DFT results

Within SOGGA, NbW2C2N in Amm2 is found to have a volume of 10.4 Å³ per atom.
Within HSE06+D3(BJ), Ti4SnGeAs2Te4 in I-42m (at 1.5 GPa) is found to have a volume of 18.6 Å³ per atom.